Calculated properties

LiF(100), ligand transfer F* + SiF2Cl2 → Cl* + SiF3Cl, which hands Cl to a top Li atom (originally bonded to 5 F), 1.18 nm² cell / rev-vdW-DF2//r²SCAN+rVV10 (remark: not checked against measurements) / adsorption energy before reaction (negative if bound) -0.28 eV / reaction energy (from the separated reactants to the separated products) -0.14 eV / reaction energy (from the separated reactants to the adsorbed products, before desorption) -0.33 eV / desorption energy of the gaseous product 0.19 eV
2×1-reconstructed Si(100) surface with each dimer atom capped by a single hydrogen atom, reaction Si-H* + TaCl5 → Si-Cl* + TaHCl4 (ligand's swap with surface hydrogen), 1.18 nm² cell / rev-vdW-DF2//r²SCAN+rVV10 (remark: not checked against measurements) / adsorption energy before reaction (negative if bound) -0.77 eV / reaction energy (from the separated reactants to the separated products) 0.34 eV / reaction energy (from the separated reactants to the adsorbed products, before desorption) -0.09 eV / desorption energy of the gaseous product 0.43 eV